When scandium tin oxide (Sc$_3$SnO) in Pm$\bar{3}$m is calculated with DFT (LDA), the N(E) within ~0.4 eV of E$_F$ is 0.961 states/eV per atom.
When Hf2 Pt1 S2 Se4 in Cm is calculated with r2SCAN+D3(BJ), the ΔH$_f$ is -1.24 eV per atom.
When As1 In4 N3 in P3m1 is calculated with DFT-r2SCAN, the lattice parameter along the a axis is 3.687 Å and the unit cell dimension c is 12.41 Å.
We ran DFT-HSE06 on a neutral vacant N site in B3 N6 Na1 Sr4 in Im$\bar{3}$m (28-atom cell, from the pure elements) (remark: doubtful: it includes the strain energy of another functional's geometry) and found that its defect formation enthalpy ΔH$_f$ is 4.19 eV.
When TiPdIn intermetallic in P6$_3$/mmc is calculated with r2SCAN+D3(BJ), the ΔH$_f$ is -0.51 eV per atom.
We ran DFT-PBEsol on ytterbium boride (YbB$_6$) in Pm$\bar{3}$m and found that its V/N is 9.8 Å^3/atom.
When a neutral Sn vacancy in La3RhIn3Sn2 in P31m (27-atom cell, from the pure elements) is calculated with DFT-PBEsol, the defect formation enthalpy ΔH$_f$ is 1.92 eV.
When a neutral La self-interstitial in cesium lanthanum copper selenide (CsLa$_2$CuSe$_4$) in Cmcm (32-atom cell) is calculated with DFT-r2SCAN, the maximum atomic displacement in the host lattice is 1.315 Å.
We ran r2SCAN+SOC on neutral antisite W on the Ti sublattice in Ti$_2$WIn intermetallic in P4/mmm (32-atom cell) and found that its N(E) within ~0.4 eV of E$_F$ is 0.583 states/eV per atom.
When O substituting for N in LaRh2Si2N in I4/mmm (1 in 5) is calculated with DFT-PBEsol, the N(E) within ~0.4 eV of E$_F$ is 0.398 states/eV per atom.
When chalcopyrite AgAlS$_2$ in I$\bar{4}$2d is calculated with DFT-r2SCAN, the Voigt–Reuss–Hill shear modulus is 20.51 GPa, the Hill Young's modulus E$_H$ is 56.13 GPa, the c$_{11}$ is 92.67 GPa, the c$_{12}$ is 61.57 GPa, the c$_{13}$ is 61.84 GPa and the c$_{33}$ is 83.79 GPa.
When the (110) surface of MoPt$_5$Cu$_4$ intermetallic in P4/mmm (3.9 Å film) is calculated with EAM (force field), the E$_{surf}$ is 2.47 J m-2.